Task: estimate the r²SCAN result for FeCoNi4 (space group Pmm2, #25).
Answer: volume 10.8 Å³ per atom